Calculations on the recoil ejection of AlF from the surface of fluorinated α-Al2O3(0001), with 15.3 bridging F per nm², then modified (O replaced by 2 F: 2.2 per nm²) (kick along the outward normal to the group AlF as a whole, which has 4 Al-F bonds to the surface and whose Al lies 1.34 Å below the highest atom, 1.37 nm² cell at 0 K) with r²SCAN yield a pre-kick mean Al-F bond length to the surface of 1.80 Å, a d(Al-F) within the group, prior to the kick of 1.64 Å, an initial net Bader charge of the group of 1.71 e, a Bader effective charge of the struck aluminum atom before momentum transfer of 2.54 e and an average Bader charge on the bonded F neighbours prior to recoil of -0.86 e.